Calculated properties

Cs₂NbBr₂I₄ (#139), Fe-for-Nb substitution, 1 of 4 replaced
functional: hybrid DFT (HSE06)
remark: doubtful: it includes the strain energy of another functional's geometry
ΔE_sub: -0.52 eV

Hg2As3Br (C2/c), Zn substituting for Hg, 1 in 12
functional: DFT-PBEsol
ΔE_sub: -0.33 eV

MAX-phase V₂GaC, Ru-for-vanadium substitution, 1 of 16 replaced
functional: DFT-PBEsol
ΔE_sub: 1.43 eV

Hf₅Ti₂C₇ (#12), N-for-C substitution (site 2 of 4), 1 of 21 replaced
functional: SG4
remark: doubtful: it includes the strain energy of another functional's geometry
ΔE_sub: -2.37 eV

HfNb₅C₃N₃ (#156), Pb-for-Hf substitution, 1 of 4 replaced
functional: N12
remark: doubtful: it includes the strain energy of another functional's geometry
ΔE_sub: 8.19 eV

Pd₄Zn₂SnGe (#123), Cd-for-Zn substitution (8-fold site), 1 of 8 replaced
functional: DFT (LDA)
remark: doubtful: it includes the strain energy of another functional's geometry
ΔE_sub: 0.55 eV

B3Si (Imma), Sn substituting for Si (site 2 of 2), 1 in 8
functional: DFT (LDA)
remark: doubtful: it includes the strain energy of another functional's geometry
ΔE_sub: 0.92 eV

δ-AuSn (#194), Ni-for-Au substitution, 1 of 16 replaced
functional: hybrid DFT (HSE06)
remark: doubtful: it includes the strain energy of another functional's geometry
ΔE_sub: -0.20 eV

beta-Ti₃Au, Hf-for-Ti substitution, 1 of 24 replaced
functional: SevenNet-l3i5 (machine-learned potential)
ΔE_sub: 0.30 eV

zinc telluride (ZnTe) (#181), As-for-Zn substitution, 1 of 12 replaced
functional: SevenNet-0 (machine-learned potential)
ΔE_sub: 0.77 eV

platinum monoboride (PtB) (#166), Ga-for-B substitution, 1 of 14 replaced
functional: r2SCAN+SOC
ΔE_sub: 0.65 eV

WAl₅ (#15), Hf-for-W substitution, 1 of 6 replaced
functional: SevenNet-0 (machine-learned potential)
ΔE_sub: -0.27 eV

RaBiO2I (C2/c), F substituting for O, 1 in 12
functional: DFT (r2SCAN)
ΔE_sub: -0.22 eV

Nb5Ge3 (Fmmm), Ir substituting for Ge (10-fold site), 1 in 12
functional: PET-OMAD-S (machine-learned potential)
ΔE_sub: 0.64 eV

Ti2AlC MAX phase (P63/mmc), Ag substituting for Al, 1 in 8
functional: hybrid DFT (HSE06)
ΔE_sub: 1.46 eV

UCo₃ (#12), Rh-for-Co substitution (site 1 of 3), 1 of 27 replaced
functional: r2SCAN+rVV10
ΔE_sub: -0.31 eV

phi-AgIn₂ (#140), Hf-for-Ag substitution, 1 of 8 replaced
functional: N12
ΔE_sub: 0.44 eV

Au₅In (#123), Ni-for-Au substitution (next to 9 Au and 1 In), 1 of 20 replaced
functional: hybrid DFT (HSE06)
ΔE_sub: 0.58 eV

Zr₃S₃Se₂Te (#156), Sb-for-Zr substitution (next to 6 S), 1 of 12 replaced
functional: r2SCAN+D3(BJ)
ΔE_sub: 4.75 eV

PbCdSeTe (P1), Sn substituting for Pb (next to 3 Se), 1 in 9
functional: hybrid DFT (HSE06)
remark: doubtful: it includes the strain energy of another functional's geometry
ΔE_sub: 0.17 eV

TiTaV₂Ge₂ (#99), Sc-for-Ta substitution, 1 of 4 replaced
functional: DFT (LDA)
remark: doubtful: it includes the strain energy of another functional's geometry
ΔE_sub: -0.80 eV

InGa₅N₅As (#8), Zn-for-Ga substitution (site 2 of 5), 1 of 15 replaced
functional: hybrid DFT (HSE06)
remark: doubtful: it includes the strain energy of another functional's geometry
ΔE_sub: 0.36 eV

Nb₃Mo₃CoAl (#146), Au-for-Co substitution, 1 of 4 replaced
functional: PET-OMat-S (machine-learned potential)
ΔE_sub: -0.08 eV

YCuSnS₃ (#40), Cd-for-Cu substitution, 1 of 6 replaced
functional: SevenNet-l3i5 (machine-learned potential)
ΔE_sub: 0.21 eV